Simulation summary

| formula | symmetry | case | theory | remark | result |
|---|---|---|---|---|---|
| PdNiSi2 | Pmc2_1 | (010) face, slab thickness = 11.9 Å | DFT (PBE) | - | DOS near E_F (about ±0.2 eV) 0.471 states/eV per atom |
| TiSi | Cmmm | (010) face, slab thickness = 22.7 Å | DFT (PBE) | - | DOS near E_F (about ±0.2 eV) 0.607 states/eV per atom |
| L10-ordered MnGa | - | (110) face, slab thickness = 15.3 Å | DFT (PBE) | - | DOS near E_F (about ±0.2 eV) 0.589 states/eV per atom; spin polarisation in the vicinity of the Fermi level -22.25 %; largest local spin magnetic moment μ_spin 3.264 μ_B |
| HfTiN2 | P4/mmm | (110) face, slab thickness = 4.4 Å | DFT (PBE) | - | DOS near E_F (about ±0.2 eV) 0.558 states/eV per atom |
| Pt2Ga3 | P-3m1 | (0001) face, slab thickness = 21.0 Å | r2SCAN meta-GGA | - | DOS near E_F (about ±0.2 eV) 0.220 states/eV per atom |
| TaWMoS6 | Cm | - | DFT-LDA | - | DOS near E_F (about ±0.2 eV) 0.305 states/eV per atom |
| TiTaC2 | R-3m | - | DFT (PBEsol) | - | DOS near E_F (about ±0.2 eV) 0.295 states/eV per atom; average v_F 6.799 10⁵ m/s |
| Cu2NiSn | Cmcm | - | BLYP | - | DOS near E_F (about ±0.2 eV) 0.460 states/eV per atom |
| bcc Fe | Im-3m | (111) face, slab thickness = 8.1 Å | DFT (PBE) | - | DOS near E_F (about ±0.2 eV) 1.239 states/eV per atom; spin polarisation in the vicinity of the Fermi level 14.79 %; largest local spin magnetic moment μ_spin 2.694 μ_B |
| Rh3Al | P6_3/mmc | (0001) face, slab thickness = 8.6 Å | r2SCAN meta-GGA | - | DOS near E_F (about ±0.2 eV) 1.096 states/eV per atom |
| FePtNi2 | Imma | (110) face, slab thickness = 8.5 Å | DFT (PBEsol) | - | DOS near E_F (about ±0.2 eV) 0.859 states/eV per atom; spin polarisation in the vicinity of the Fermi level -60.24 %; largest local spin magnetic moment μ_spin 3.015 μ_B |
| L12 PtAu3 | Pm-3m | (111) face, slab thickness = 4.7 Å | DFT (PBEsol) | doubtful: the k-mesh, or the interpolation on it, may be too coarse | DOS near E_F (about ±0.2 eV) 0.562 states/eV per atom |
| MoAs | I41md | - | DFT (PBEsol) | - | DOS near E_F (about ±0.2 eV) 0.705 states/eV per atom; average v_F 3.414 10⁵ m/s |
| W3Mo2 | C2/m | (100) face, slab thickness = 12.8 Å | DFT (PBE) | - | DOS near E_F (about ±0.2 eV) 0.733 states/eV per atom |
| NbWMo | - | (010) film, about 9 Å thick (on the ordered crystal's own axes), with Si for the outermost Mo | revPBE | - | DOS near E_F (about ±0.2 eV) 0.778 states/eV per atom |
| WGeSi | Cmcm | (010) face, slab thickness = 8.1 Å | DFT (PBE) | - | DOS near E_F (about ±0.2 eV) 0.601 states/eV per atom |
| IrO2 | P4_2/mnm | (001) face, slab thickness = 4.8 Å | DFT (PBEsol) | - | DOS near E_F (about ±0.2 eV) 1.063 states/eV per atom |
| L10 PtFe | P4/mmm | (110) surface, 7.6 Å film | AM05 | - | DOS near E_F (about ±0.2 eV) 1.129 states/eV per atom; spin polarisation in the vicinity of the Fermi level -55.53 %; largest local spin magnetic moment μ_spin 3.196 μ_B |
| fcc Mg | - | (311) face, slab thickness = 9.5 Å | PBEsol+D3(BJ) | - | DOS near E_F (about ±0.2 eV) 0.527 states/eV per atom |
| ilmenite TiFeO3 | R-3 | (0001) face, slab thickness = 9.2 Å | DFT (PBEsol) | - | DOS near E_F (about ±0.2 eV) 0.445 states/eV per atom; spin polarisation in the vicinity of the Fermi level -100 %; largest local spin magnetic moment μ_spin 3.319 μ_B |
| MgMnGe | - | (001) film, about 13 Å thick, with Al for the outermost Mg | DFT (PBEsol) | doubtful | DOS near E_F (about ±0.2 eV) 0.556 states/eV per atom; spin polarisation in the vicinity of the Fermi level -0.33 % |
| CoIr2 | P-3m1 | (0001) face, slab thickness = 6.4 Å | DFT (PBEsol) | doubtful | DOS near E_F (about ±0.2 eV) 1.642 states/eV per atom |
| LuOs2Si2 | I4/mmm | (100) face, slab thickness = 6.2 Å | r²SCAN+rVV10 | - | DOS near E_F (about ±0.2 eV) 0.683 states/eV per atom |
| MnP-type NiSi | Pnma | (100) face, slab thickness = 10.2 Å | DFT (PBEsol) | - | DOS near E_F (about ±0.2 eV) 0.430 states/eV per atom |
| NiZnSn2 | - | (10-10)-oriented film, roughly 7 Å in thickness, outermost Sn sites occupied by Al | DFT (PBEsol) | doubtful | DOS near E_F (about ±0.2 eV) 0.495 states/eV per atom |
| ZrS | P4/nmm | (001) face, slab thickness = 16.1 Å | DFT-LDA | - | DOS near E_F (about ±0.2 eV) 0.572 states/eV per atom |
| TaNbC2 | R-3m | - | DFT (PBE) | - | DOS near E_F (about ±0.2 eV) 0.345 states/eV per atom; average v_F 7.506 10⁵ m/s |
| NiCu2 | C2/m | (100) face, slab thickness = 7.6 Å | DFT-LDA | - | DOS near E_F (about ±0.2 eV) 1.037 states/eV per atom |
| PtCu5 | Cmmm | (010) face, slab thickness = 10.8 Å | DFT (PBEsol) | doubtful: the k-mesh, or the interpolation on it, may be too coarse | DOS near E_F (about ±0.2 eV) 0.365 states/eV per atom |
| TaNbN | P3m1 | (11-20) surface, 6.2 Å film | DFT (PBEsol) | - | DOS near E_F (about ±0.2 eV) 0.725 states/eV per atom |
| rock-salt HfC | Fm-3m | (001) surface, 4.7 Å film | DFT-LDA | - | DOS near E_F (about ±0.2 eV) 0.134 states/eV per atom |
| MnP | - | (100) film, about 8 Å thick, with B for the outermost P | DFT-LDA | - | DOS near E_F (about ±0.2 eV) 0.761 states/eV per atom; spin polarisation in the vicinity of the Fermi level -31.84 %; largest local spin magnetic moment μ_spin 2.088 μ_B |